Calculated properties

- amorphous hafnium yttrium oxide (Hf0.73Y0.27O1.865): r2SCAN+rVV10 (remark: a learned potential made the glass) mean Born charge (Hf) 4.85 e, mean Born charge (O) -2.46 e, mean Born charge (Y) 3.90 e
- amorphous LiTaO3: r2SCAN+rVV10 (remark: a learned potential made the glass) mean Born charge (Li) 1.16 e, mean Born charge (O) -2.19 e, mean Born charge (Ta) 5.43 e
- amorphous Al57B22Ge16Ti5 oxide: r2SCAN+rVV10 (remark: a learned potential made the glass) mean Born charge (Al) 2.85 e, mean Born charge (B) 2.27 e, mean Born charge (Ge) 3.36 e, mean Born charge (O) -1.78 e, mean Born charge (Ti) 4.00 e
- amorphous titanium lanthanum oxide (Ti0.75La0.25O1.875): r2SCAN+rVV10 (remark: a learned potential made the glass) mean Born charge (La) 4.47 e, mean Born charge (O) -2.57 e, mean Born charge (Ti) 4.93 e
- amorphous Zn70Zr22In8 oxide: r2SCAN+rVV10 (remark: a learned potential made the glass) mean Born charge (In) 3.25 e, mean Born charge (O) -2.26 e, mean Born charge (Zn) 2.12 e, mean Born charge (Zr) 4.99 e
- amorphous (Zr0.56Ti0.44)O2: r2SCAN+rVV10 (remark: a learned potential made the glass) mean Born charge (O) -2.61 e, mean Born charge (Ti) 5.01 e, mean Born charge (Zr) 5.36 e
- amorphous Zn-Sn-Ga-O (cation ratio Zn:Sn:Ga = 76:18:6): r2SCAN+rVV10 (remark: a learned potential made the glass) mean Born charge (Ga) 2.93 e, mean Born charge (O) -2.07 e, mean Born charge (Sn) 3.90 e, mean Born charge (Zn) 2.13 e
- amorphous silicon boron lanthanum oxide (Si0.7B0.15La0.15O1.85): r2SCAN+rVV10 (remark: a learned potential made the glass) mean Born charge (B) 2.26 e, mean Born charge (La) 3.80 e, mean Born charge (O) -1.73 e, mean Born charge (Si) 3.29 e
- amorphous S-Ge-Sb (29 at.% Ge and 18 at.% Sb, balance S): r2SCAN+rVV10 (remark: a learned potential made the glass) mean Born charge (Ge) 2.30 e, mean Born charge (S) -1.95 e, mean Born charge (Sb) 1.99 e
- amorphous Bi-Zr-Ta-O (cation ratio Bi:Zr:Ta = 55:23:22): r2SCAN+rVV10 (remark: a learned potential made the glass) mean Born charge (Bi) 4.18 e, mean Born charge (O) -2.61 e, mean Born charge (Ta) 5.94 e, mean Born charge (Zr) 5.22 e
- amorphous Zr80Mg12Sr8 oxynitride with 6% N: r2SCAN+rVV10 (remark: a learned potential made the glass) mean Born charge (Mg) 2.15 e, mean Born charge (N) -3.14 e, mean Born charge (O) -2.53 e, mean Born charge (Sr) 2.68 e, mean Born charge (Zr) 5.01 e
- amorphous silicon phosphorus potassium oxide (Si0.68P0.2K0.12O1.92): r2SCAN+rVV10 (remark: a learned potential made the glass) mean Born charge (K) 1.20 e, mean Born charge (O) -1.56 e, mean Born charge (P) 3.32 e, mean Born charge (Si) 3.21 e